DFT results

Q: What does DFT (r2SCAN) give for the (101) surface of Hf2Ga [I4/mcm] (10.4 Å film)?
A: The electronic DOS in a window of about ±0.2 eV centered on the Fermi energy is 0.842 states/eV per atom.

Task: estimate the DFT (PBE) result for a (110) film of PdAu (about 10 Å thick ({100} on the underlying cubic axes), with Pt for the outermost Au).
Answer: electronic DOS in a window of about ±0.2 eV centered on the Fermi energy 1.435 states/eV per atom

Q: What does optB88-vdW give for a (010) film of Pt2GeSi (about 12 Å thick (on the ordered crystal's own axes))?
A: The electronic DOS in a window of about ±0.2 eV centered on the Fermi energy is 0.456 states/eV per atom.

Task: estimate the DFT (PBE) result for a (010) thin film of TaWSi4 (~8 Å slab cut parallel to the {001} planes of the tetragonal parent structure) (remark: doubtful).
Answer: electronic DOS in a window of about ±0.2 eV centered on the Fermi energy 0.380 states/eV per atom

Q: What does DFT (LDA) give for a (001)-oriented rock-salt ZrN surface (t_film = 13.8 Å)?
A: The electronic DOS in a window of about ±0.2 eV centered on the Fermi energy is 0.294 states/eV per atom.

Q: What does DFT (PBE) give for the (001) surface of alpha-Sr2CrO4 [I4/mmm] (19.1 Å film)?
A: The electronic DOS in a window of about ±0.2 eV centered on the Fermi energy is 0.419 states/eV per atom, the spin polarization near the Fermi level is 98.86 % and the maximum local spin moment is 1.845 μ_B.

Q: What does DFT (PBE) give for PtSeTe [P-3m1]?
A: The electronic DOS in a window of about ±0.2 eV centered on the Fermi energy is 0.405 states/eV per atom.

Q: What does DFT (PBEsol) give for a (11-20)-oriented ZrWN2 surface [P-6m2] (t_film = 3.6 Å)?
A: The electronic DOS in a window of about ±0.2 eV centered on the Fermi energy is 0.531 states/eV per atom.

Task: estimate the DFT (PBE) result for a (001)-oriented gamma-Ni surface (t_film = 6.9 Å).
Answer: electronic DOS in a window of about ±0.2 eV centered on the Fermi energy 1.738 states/eV per atom, spin polarization near the Fermi level -81.88 % and maximum local spin moment 0.756 μ_B

Q: What does DFT (PBEsol) give for the (010) surface of CoNiSi2 [Pmn21] (5.1 Å film)?
A: The electronic DOS in a window of about ±0.2 eV centered on the Fermi energy is 0.905 states/eV per atom.

Task: estimate the DFT (LDA) result for SrSi2 [I41/amd].
Answer: electronic DOS in a window of about ±0.2 eV centered on the Fermi energy 0.264 states/eV per atom

Q: What does DFT (PBEsol) give for rhombohedral V2O3 (remark: doubtful)?
A: The electronic DOS in a window of about ±0.2 eV centered on the Fermi energy is 0.267 states/eV per atom and the spin polarization near the Fermi level is 27.63 %.

Q: What does DFT (LDA) give for a (0001) thin film of Cu (≈13 Å thick, Cu → Pd substitution at the outermost Cu sites)?
A: The electronic DOS in a window of about ±0.2 eV centered on the Fermi energy is 0.405 states/eV per atom.

Task: estimate the DFT (r2SCAN) result for a (11-20)-oriented trigonal BaSi2 surface (t_film = 4.1 Å) (remark: doubtful).
Answer: electronic DOS in a window of about ±0.2 eV centered on the Fermi energy 0.239 states/eV per atom

Task: estimate the rev-vdW-DF2 result for the (010) surface of PdSn [Pnma] (7.9 Å film).
Answer: electronic DOS in a window of about ±0.2 eV centered on the Fermi energy 0.497 states/eV per atom

Task: estimate the DFT (PBE) result for a (010)-oriented Ca2ZnSn surface [Amm2] (t_film = 6.5 Å).
Answer: electronic DOS in a window of about ±0.2 eV centered on the Fermi energy 0.500 states/eV per atom

Q: What does PBEsol+U give for a (11-20)-oriented TiO surface [P-6m2] (t_film = 8.4 Å)?
A: The electronic DOS in a window of about ±0.2 eV centered on the Fermi energy is 0.692 states/eV per atom.

Q: What does DFT (LDA) give for Ge [Ia-3]?
A: The electronic DOS in a window of about ±0.2 eV centered on the Fermi energy is 0.198 states/eV per atom.

Q: What does vdW-DF-C09 give for a nanosheet of NbSTe [R3m] (1L nanosheet)?
A: The electronic DOS in a window of about ±0.2 eV centered on the Fermi energy is 1.164 states/eV per atom.

Q: What does DFT (r2SCAN) give for PtPdSi2 [Pmn21]?
A: The electronic DOS in a window of about ±0.2 eV centered on the Fermi energy is 0.252 states/eV per atom.

Task: estimate the DFT (LDA) result for the (100) surface of TaSiAs [P4/nmm] (8.7 Å film).
Answer: electronic DOS in a window of about ±0.2 eV centered on the Fermi energy 0.501 states/eV per atom

Q: What does DFT (LDA) give for a (0001) thin film of RuIr (~9 Å slab cut parallel to {0001} of the hexagonal parent structure, with Co occupying the outermost Ir sites)?
A: The electronic DOS in a window of about ±0.2 eV centered on the Fermi energy is 1.374 states/eV per atom, the spin polarization near the Fermi level is -36.17 % and the maximum local spin moment is 1.425 μ_B.

Task: estimate the DFT (LDA) result for a (001)-oriented ScAg2 surface [I4/mmm] (t_film = 4.5 Å).
Answer: electronic DOS in a window of about ±0.2 eV centered on the Fermi energy 0.838 states/eV per atom

Q: What does DFT (r2SCAN) give for the (11-20) surface of Ag2In [R-3m] (6.3 Å film)?
A: The electronic DOS in a window of about ±0.2 eV centered on the Fermi energy is 0.401 states/eV per atom.